DFT results

tetragonal Zr$_{2}$Ni$_{2}$Ag (space group P4/mbm) | r2SCAN | modulus of rigidity (G): 54 GPa | E: 144 GPa
monoclinic Cs$_{8}$Cd$_{7}$In$_{8}$MoF$_{48}$ (space group Cm) | r2SCAN | modulus of rigidity (G): 17 GPa | E: 43 GPa
tetragonal Ti$_{3}$Pd$_{2}$ (space group P4/mmm) | r2SCAN | modulus of rigidity (G): 56 GPa | E: 149 GPa
trigonal Na$_{3}$SrMnN$_{3}$ (space group P$\bar{3}$1m) | r2SCAN | modulus of rigidity (G): 14 GPa | E: 37 GPa
orthorhombic calcium tantalum oxynitride (CaTaO$_{2}$N) (space group Pmc2$_{1}$) | r2SCAN+rVV10 | modulus of rigidity (G): 110 GPa | E: 274 GPa
monoclinic Ni$_{7}$Cu$_{3}$ (space group C2/m) | PBEsol | modulus of rigidity (G): 89 GPa | E: 233 GPa
monoclinic Ti$_{2}$VO$_{5}$ (space group C2/c) | r2SCAN+U | modulus of rigidity (G): 86 GPa | E: 223 GPa
tetragonal LaMnCuP$_{2}$ (space group I$\bar{4}$m2) | r2SCAN | modulus of rigidity (G): 41 GPa | E: 107 GPa
orthorhombic NaTa$_{3}$N$_{5}$ (space group Cmcm) | PBEsol | modulus of rigidity (G): 87 GPa | E: 231 GPa
orthorhombic Co$_{2}$Ir (space group Cmcm) | r2SCAN+rVV10 | modulus of rigidity (G): 104 GPa | E: 275 GPa
hexagonal Sc$_{2}$MgO (space group P6$_{3}$/mmc) | r2SCAN | modulus of rigidity (G): 46 GPa | E: 117 GPa
Cu8Ti15SbO40 (space group P1) | r2SCAN | modulus of rigidity (G): 62 GPa | E: 167 GPa